DFT results

formula & symmetry & case & method & remark & formation energy [eV] \\
\hline
Pt3Y8PSe4 & #166 & V(Se)^{×} (site 2 of 2), 32-atom supercell, elemental reference states & DFT-HSE06 & doubtful: it includes the strain energy of another functional's geometry & 4.5 \\
barium thiosilicate (Ba2SiS4) & #11 & V(Ba)^{×} (8-fold site), 28-atom supercell, elemental reference states & DFT-r2SCAN & - & 8.0 \\
ordered Ta1.75Nb0.25C & #156 & V(Ta)^{×} (site 2 of 7), 48-atom supercell, elemental reference states & PET-OMat-S (machine-learned potential) & - & 4.4 \\
AlB6P5As2 & #8 & V(As)^{×} (next to 1 B), 42-atom supercell, elemental reference states & DFT-PBEsol & doubtful: a missing or small moment may come from starting with too little spin, or none & -1.1 \\